Computed values

We ran CCSD(T)//PBE0-D3(BJ) on the gas-phase reaction AlH2(NHtBu) → AlH2(NH2) + Me2C=CH2 (remark: not checked against measurements) and found that its one-step enthalpic barrier at 298 K is 315.0 kJ mol⁻¹.
We ran transition-state theory on r²SCAN+rVV10 on the reaction O-H* + Ru(tmm)(CO)3 → O-Ru(CO)3(tmm·H)* (Ru(tmm)(CO)3 = tricarbonyl(trimethylenemethane)ruthenium) at a full inhibitor layer of pivalic acid (bound by tBuCOOH + OH* → C5H9O2* + H2O; 2.8 per nm²) on a-SiO2 (4.1 OH/nm²) (A = 1.45 nm², P = 10 Pa) (remark: not checked against measurements; one patch of a glass that a learned potential made; the slab has a lower form; with estimated vibrations) and found that its log10 of the prefactor of the reaction from the adsorbed state in s⁻¹ at 250 °C is 11.9 and its log10 of the forward rate constant from the adsorbed state (s⁻¹) at 250 °C is -9.9.
When the reaction Zn(CH3CN)* + 2 Cl* → Zn vacancy + ZnCl2(CH3CN)(g) at a top Zn atom (originally bonded to 4 Cl) on δ-ZnCl2(100) (1.82 nm² cell) is calculated with ωB97M-V//r²SCAN+rVV10 (remark: not checked against measurements), the desorption energy of the etching product is 2.38 eV.
When the gas-phase dissociative electron attachment e⁻ + SiCl(OH)3 → SiCl(OH)2 + OH⁻ is calculated with r²SCAN-D4//ωB97X-D3(BJ) (remark: not checked against measurements), the thermochemical reaction threshold ΔE(0 K) is 3.89 eV.
We ran DD-RSH-CAM on a Na dopant on a Ga site in gallium(III) arsenide (remark: may be too deep) and found that its zero-phonon line for electron capture in charge state -1 is 0.80 eV, its lattice relaxation energy for electron capture by the -1 charge state is 0.21 eV, its mean phonon energy Eph for capture of an electron by the -1 charge state is 19 meV, its classical electron capture barrier ΔEb (initial charge -1) is 0.40 eV, its photoluminescence peak energy for radiative recombination of a conduction-band electron with the defect in charge state -1 is 0.59 eV and its emission FWHM at room temperature for electron capture in charge state -1 is 0.25 eV.
When the H-transfer step from adsorbed CH3CHCHCH2 to the Ru(10-11) surface, CH3CHCHCH2* → CH2CHCHCH2* + H* is calculated with optB88-vdW//rev-vdW-DF2 (remark: the same calculation in rev-vdW-DF2 missed its lab check), the activation barrier relative to the adsorbed reactant is 0.38 eV.
We ran RPBE on r²SCAN+rVV10 geometries on Ag (single atom) / free-standing pristine 1L 1T-HfS2 (remark: the same calculation in r2SCAN+rVV10 missed its lab check) and found that its binding energy at the global-minimum site with respect to the free atom, positive if bound is 0.69 eV.
When the metal atom (of those within 4 Å) whose 1s level changes most at an O vacancy (charge +2) in amorphous In-Ga oxide (In:Ga = 3:1) is calculated with LAK ΔSCF on r²SCAN geometries (remark: not checked against measurements; a learned potential made the glass; some sites include a lasting rearrangement of the glass), the 1σ spread of the Ga 2p core-level binding-energy shift over 4 sites where that atom is Ga is 0.48 eV and the 1σ spread of the In 3d core-level binding-energy shift over 12 sites where that atom is In is 0.28 eV.
We ran r2SCAN on a free-standing (110) slab, 1.09 nm thick, of iridium in Fm-3m (thickness: 8 atomic layers, adsorbate: H (ordered, top side only), coverage: 9.5 atoms/nm²) and found that its density of states at the Fermi energy per conductor atom is 1.24 states/(eV atom).
When Mg at a substitutional site in elemental silver is calculated with PBEsol (remark: this method missed its lab check), the isotropic elastic dipole (positive for lattice expansion) is 0.9 eV.
We ran r²SCAN + Boltzmann transport with a constant mean free path on LuCoGa5 in P4/mmm (DFT-r2SCAN optimised crystal structure) (remark: this method missed its lab check; the mean Hall coefficient's sign depends on the scattering that is assumed; the bands' parts of the mean Hall coefficient nearly cancel, so unequal scattering could change even its sign) and found that its normal Hall coefficient at 295 K (low field along a, negative for n-type conduction) is 2.64 ×10⁻¹⁰ m³/C, its RH (ordinary, B → 0, B ∥ c, T = 295 K, negative if electron-like) is -2.35 ×10⁻¹⁰ m³/C and its directionally averaged low-field Hall coefficient R0 at T = 295 K is 0.978 ×10⁻¹⁰ m³/C.
We ran one-shot HSE06 on r²SCAN+rVV10 orbitals and geometries on a freestanding (001)-oriented brookite (Pbca) TiO2 film 2 cation layers thick (indices based on a 9.2 × 5.4 × 5.1 Å unit cell, bare surfaces) (remark: not checked against measurements; the film left that phase as it relaxed, and what it became depends on the search; these methods wrongly put other TiO2 phases below rutile) and found that its relative energy with respect to the bulk rutile phase (P42/mnm) is 338.8 meV per cation.
When the reaction Si-H + H2 → Si-H + H2 of one molecule with one Si-H bond in hydrogenated amorphous silicon, with 10% H (modelled as H12Si108) (mean over 3 typical bonds) is calculated with rev-vdW-DF2 on r²SCAN+rVV10 geometries (remark: barely checked against measurements; a learned potential made the glass; some cells of the glass have a lower form; probably about 0.2 eV too low, to judge by coupled cluster on molecules), the energy of the activated complex relative to the free gas and the bare glass is 2.39 eV.
We ran r²SCAN on r²SCAN+rVV10 geometries on the reaction P-O + NH3 → P-NH2 + H-O of one molecule with one P-O bond in borophosphosilicate glass with a 3:2:14 molar ratio of boron to phosphorus to silicon (model composition Si28B6P4O75) (at one 1.58 Å bond picked for a low transition state and for a low product, with the attacked P bonded to 4 O, and the leaving O to 1 P and 1 Si at an angle of 122° to the bond) (remark: barely checked against measurements; the glass is a bond-switching model; other bonds change too; probably about 0.2 eV too low, to judge by coupled cluster on molecules; includes the molecule's move from another atom, where it may react more easily) and found that its ΔE‡ relative to the molecule's lowest minimum beside the bond is 1.95 eV.
When MoSi2-type Ti2Pd is calculated with PBEsol + Boltzmann transport with electron-phonon scattering (remark: the same calculation in r2SCAN missed its lab check on Hall coefficients for a constant mean free path), the normal Hall coefficient at 295 K (low field along a, negative for n-type conduction) is 1.07 ×10⁻¹⁰ m³/C, the RH (ordinary, B → 0, B ∥ c, T = 295 K, negative if electron-like) is -1.22 ×10⁻¹⁰ m³/C, the directionally averaged low-field Hall coefficient R0 at T = 295 K is 0.307 ×10⁻¹⁰ m³/C and the phonon-limited Hall mobility at 295 K from direction-averaged transport coefficients is 2.1 cm²/(V s).
We ran r²SCAN ΔSCF on an O atom (bonded to 1 Ti at 1.80 Å and 2 Hf at 2.10 to 2.50 Å; 2.8 Å from the defect's centre; 1.9 Å into the amorphous HfO2 from the electrode's outer plane) at O on N's site (in the electrode's outer plane) in a stack of amorphous HfO2 film with TiN(001) top and bottom electrodes and 5.2 × 10¹⁴ cm⁻² of extra oxygen (remark: atoms' shifts narrowly missed their lab check; one small model of the interface; the stack has a lower, rebuilt form; the oxide's binding energies are probably too high) and found that its O 1s CEBE (zero at EF, scale calibrated to one measured line) is 529.74 eV.